Simulation summary

Cu replacing Co (CuCo) (next to 8 Co and 4 Nb) in tetragonal TaNbCo<sub>5</sub>Ni in P4/mmm (1 in 20) was studied in r2SCAN meta-GGA, where its lattice parameter a equals 3.644 Å, its c equals 7.164 Å and its average bond length at the dopant site (12 nearest neighbors) equals 2.586 Å.